DFT results

| formula | symmetry | system | functional | remark | result |
|---|---|---|---|---|---|
| rhombohedral YOF | R-3m | Ta on Y's site, with the pure elements as reservoirs | rev-vdW-DF2 with HSE06 band edges | not checked against measurements | energy of defect formation with the Fermi level at the gap centre 3.28 eV; q minimizing the formation energy E_f(q) at EF = Eg/2 above the VBM 2 e |
| GeSi3 | P-4m2 | Sb on Ge's site, an ordered alloy, with the pure elements as reservoirs | r2SCAN with HSE06 band edges | not checked against measurements | energy of defect formation with the Fermi level at the gap centre 0.66 eV; q minimizing the formation energy E_f(q) at EF = Eg/2 above the VBM 1 e |
| GeAsSe | Pnna | iron interstitial (Fe(i)), in the growth that favours it most, with chemical potentials relative to the elements of -0.28 eV for Fe | r2SCAN+rVV10 with HSE06 band edges | a lower state may be missing; not checked against measurements | energy of defect formation with the Fermi level at the gap centre 1.57 eV |
| Al7BN8 | Cm | arsenic interstitial (As(i)), an ordered alloy, with the pure elements as reservoirs | HSE | a lower state may be missing; not checked against measurements | energy of defect formation with the Fermi level at the gap centre 5.60 eV; q minimizing the formation energy E_f(q) at EF = Eg/2 above the VBM 1 e; defect formation energy ΔHD,q (q = +3, EF = EV) -1.50 eV; defect formation energy ΔHD,q (q = +2, EF = EV) 0.65 eV; defect formation energy ΔHD,q (q = +1, EF = EV) 3.07 eV; defect formation energy ΔHD,q (q = 0, EF = EV) 6.02 eV |
| rhombohedral BaTiO3 | - | hydrogen interstitial (H(i)), with the pure elements as reservoirs | r2SCAN with HSE06 band edges | a lower state may be missing; not checked against measurements | energy of defect formation with the Fermi level at the gap centre -0.25 eV; q minimizing the formation energy E_f(q) at EF = Eg/2 above the VBM 1 e |
| cubic diamond (C) | - | iron on a lattice site (FeC), with the pure elements as reservoirs | r2SCAN with HSE06 band edges | not converged with the cell's size; not checked against measurements | energy of defect formation with the Fermi level at the gap centre 6.32 eV; q minimizing the formation energy E_f(q) at EF = Eg/2 above the VBM 0.00 e |
| alpha-As2Te3 | - | substitutional antimony on the arsenic site (SbAs), on the 4i site with 3 Te neighbours at a mean 2.67 Å, with the pure elements as reservoirs | rev-vdW-DF2 with HSE06 band edges | not checked against measurements | energy of defect formation with the Fermi level at the gap centre -0.23 eV; q minimizing the formation energy E_f(q) at EF = Eg/2 above the VBM 0.00 e |
| hexagonal La2O3 | P-3m1 | Sr on La's site, with the pure elements as reservoirs | HSE | a hybrid suits this metal reservoir poorly; not checked against measurements | energy of defect formation with the Fermi level at the gap centre 2.25 eV; q minimizing the formation energy E_f(q) at EF = Eg/2 above the VBM -1 e; defect formation energy ΔHD,q (q = +1, EF = EV) 2.85 eV; defect formation energy ΔHD,q (q = -1, EF = EV) 4.88 eV |
| Pb2ZrTiO6 | R3m | substitutional antimony on the lead site (SbPb), on the 3a site with 9 O neighbours at a mean 2.77 Å, with the pure elements as reservoirs | r2SCAN with HSE06 band edges | not checked against measurements | energy of defect formation with the Fermi level at the gap centre 0.34 eV; q minimizing the formation energy E_f(q) at EF = Eg/2 above the VBM 1 e |
| zinc blende GaSb | F-43m | substitutional molybdenum on the gallium site (MoGa), with the pure elements as reservoirs | r2SCAN+rVV10 with HSE06 band edges | an unsure finite-size correction; not checked against measurements | energy of defect formation with the Fermi level at the gap centre 2.93 eV; q minimizing the formation energy E_f(q) at EF = Eg/2 above the VBM 0.00 e |
| HfZrO4 | P-1 | zinc interstitial (Zn(i)), an ordered alloy, with the pure elements as reservoirs | r2SCAN with HSE06 band edges | a lower state may be missing; not checked against measurements | energy of defect formation with the Fermi level at the gap centre 1.65 eV; q minimizing the formation energy E_f(q) at EF = Eg/2 above the VBM 2 e |
| CuAu-ordered GaAlAs2 | P-4m2 | substitutional yttrium on the aluminum site (YAl), an ordered alloy, with the pure elements as reservoirs | rev-vdW-DF2 with HSE06 band edges | not checked against measurements | energy of defect formation with the Fermi level at the gap centre 0.20 eV; q minimizing the formation energy E_f(q) at EF = Eg/2 above the VBM 0.00 e |
| rutile GeO2 | - | boron interstitial (B(i)), with the pure elements as reservoirs | r2SCAN with HSE06 band edges | a lower state may be missing; an unsure finite-size correction; not checked against measurements | energy of defect formation with the Fermi level at the gap centre -1.39 eV; q minimizing the formation energy E_f(q) at EF = Eg/2 above the VBM 3 e |
| 3R-MoS2 | R3m | interstitial Ni, with the pure elements as reservoirs | HSE | a lower state may be missing; a hybrid suits this metal reservoir poorly; not checked against measurements | energy of defect formation with the Fermi level at the gap centre 0.52 eV; q minimizing the formation energy E_f(q) at EF = Eg/2 above the VBM 0.00 e; defect formation energy ΔHD,q (q = +1, EF = EV) 0.00 eV; defect formation energy ΔHD,q (q = 0, EF = EV) 0.52 eV |
| rutile TiO2 | P42/mnm | H on O's site, with the pure elements as reservoirs | rev-vdW-DF2 with HSE06 band edges | not checked against measurements | energy of defect formation with the Fermi level at the gap centre 3.13 eV; q minimizing the formation energy E_f(q) at EF = Eg/2 above the VBM 1 e |
| 2H-WS2 | P63/mmc | arsenic interstitial (As(i)), with the pure elements as reservoirs | HSE | a lower state may be missing; not checked against measurements | energy of defect formation with the Fermi level at the gap centre 4.82 eV; q minimizing the formation energy E_f(q) at EF = Eg/2 above the VBM -1 e; defect formation energy ΔHD,q (q = +2, EF = EV) 4.44 eV; defect formation energy ΔHD,q (q = +1, EF = EV) 4.74 eV; defect formation energy ΔHD,q (q = -1, EF = EV) 5.61 eV |
| zinc-blende BP | F-43m | Cr on B's site, with the pure elements as reservoirs | r2SCAN with HSE06 band edges | not checked against measurements | energy of defect formation with the Fermi level at the gap centre 3.76 eV; q minimizing the formation energy E_f(q) at EF = Eg/2 above the VBM 1 e |
| h-BN | P63/mmc | substitutional chromium on the boron site (CrB), with the pure elements as reservoirs | rev-vdW-DF2 with HSE06 band edges | not converged with the cell's size; not checked against measurements | energy of defect formation with the Fermi level at the gap centre 5.14 eV; q minimizing the formation energy E_f(q) at EF = Eg/2 above the VBM 0.00 e |
| α-SnO | P4/nmm | substitutional yttrium on the tin site (YSn), with the pure elements as reservoirs | rev-vdW-DF2 with HSE06 band edges | an unsure finite-size correction; not checked against measurements | energy of defect formation with the Fermi level at the gap centre -3.43 eV; q minimizing the formation energy E_f(q) at EF = Eg/2 above the VBM 1 e |
| α-TeO2 | P41212 | substitutional chromium on the tellurium site (CrTe), with the pure elements as reservoirs | r2SCAN with HSE06 band edges | not checked against measurements | energy of defect formation with the Fermi level at the gap centre -1.97 eV; q minimizing the formation energy E_f(q) at EF = Eg/2 above the VBM -1 e |
| α-MoTe2 | - | substitutional arsenic on the molybdenum site (AsMo), with the pure elements as reservoirs | HSE | a hybrid suits this metal reservoir poorly; not checked against measurements | energy of defect formation with the Fermi level at the gap centre 3.23 eV; q minimizing the formation energy E_f(q) at EF = Eg/2 above the VBM 0.00 e; defect formation energy ΔHD,q (q = +1, EF = EV) 3.06 eV; defect formation energy ΔHD,q (q = 0, EF = EV) 3.23 eV; defect formation energy ΔHD,q (q = -1, EF = EV) 3.88 eV; defect formation energy ΔHD,q (q = -2, EF = EV) 4.90 eV |
| tetragonal PbTiO3 | P4mm | F on O's site, on the 1b site with 1 Ti neighbours at a mean 1.76 Å, with the pure elements as reservoirs | HSE | not checked against measurements | energy of defect formation with the Fermi level at the gap centre -1.07 eV; q minimizing the formation energy E_f(q) at EF = Eg/2 above the VBM 1 e; defect formation energy ΔHD,q (q = +1, EF = EV) -2.64 eV; defect formation energy ΔHD,q (q = 0, EF = EV) -0.29 eV |
| zinc blende InSb | - | substitutional fluorine on the antimony site (FSb), with the pure elements as reservoirs | rev-vdW-DF2 with HSE06 band edges | an unsure finite-size correction; not checked against measurements | energy of defect formation with the Fermi level at the gap centre -2.01 eV; q minimizing the formation energy E_f(q) at EF = Eg/2 above the VBM 0.00 e |
| diamond-cubic Ge | Fd-3m | platinum on a lattice site (PtGe), with the pure elements as reservoirs | rev-vdW-DF2 with HSE06 band edges | an unsure finite-size correction; not checked against measurements | energy of defect formation with the Fermi level at the gap centre 0.22 eV; q minimizing the formation energy E_f(q) at EF = Eg/2 above the VBM 0.00 e |